Computed values

Formula & Case & Method & Remark & Result \\
\hline
isolated Si atom adsorbed on the basal plane of single-layer 1T-HfS$_{2}$ & - & transition-state theory on PBEsol with r2SCAN+rVV10's prefactor & the same calculation in r2SCAN+rVV10 missed its lab check on barriers & rate per path of hopping in the easiest direction (25 °C) 930 s⁻¹; rate per path of hopping in the easiest direction (100 °C) 87000 s⁻¹; rate per path of hopping in the easiest direction (250 °C) 1.6e+07 s⁻¹; rate per path of hopping in the easiest direction (400 °C) 2.8e+08 s⁻¹ \\
dried amorphous SiO2, with strained, exposed Si and 1.4 free OH per nm² & surface O atom (bonded to 2 Si, and to Hf of the adsorbate; 0.6 Å below the adsorbate-free surface's top heavy atom) beside intact adsorbed HfCp(NMe2)3, coverage 0.69 per nm² & r2SCAN on r2SCAN+rVV10 geometries & one small patch, and a learned potential made the glass; the surface is metastable, as it has a lower form; partly dissociated, with a bond stretched by over 18% & Bader charge of O (ground state) -1.49 e; Bader charge of O (with the core hole, counting its charge) -0.89 e \\
the reaction cyclo[CH2CH2CH2CH2CH2CH2CHCH]* → cyclo[CH2CH2CH2CHCH2CH2CHCH]* + H* on Rh(111) & - & rev-vdW-DF2 & - & C-H distance in the transition state (breaking bond) 1.59 Å; magnitude of the transition state's imaginary frequency (rigid slab) 627 cm-1; net Bader charge on the adsorbate in the transition state -0.04 e; zero-point correction to the forward barrier -0.22 eV \\
adsorbed W(CO)$_{6}$ on a fluorinated wz-ZnO (10-10) surface carrying 11.9 F atoms per nm² & coverage 0.75 per nm², intact & HSE06-D3//r2SCAN+rVV10 & not checked against measurements; the surface is metastable, as it has a lower form & adsorption energy (negative if bound) -0.71 eV \\